amorphous InZnO_x (In/Zn = 2/1), In atom (with a share of the trapped electrons; neighbours O at 2.07, 2.16, 2.26, 2.37 and 2.39 Å; nearest metal In at 2.94 Å; 6.71 Å from the defect) at an O vacancy holding one H (charge -1; as H on metal; the missing O was bonded to 3 In and 1 Zn; nearest metals In at 1.8 Å, In at 2.3 Å, Zn at 2.7 Å, In at 3.7 Å and In at 3.8 Å) by LAK on r2SCAN geometries (remark: such values missed their lab check, which had only other elements; a learned potential made the glass; it may ionize in a larger cell; metals trap two of the electrons, and in HSE06 such forms are almost never as stable as charge +1) -> ¹¹⁵In C_Q 238 MHz, quadrupole asymmetry parameter η 0.48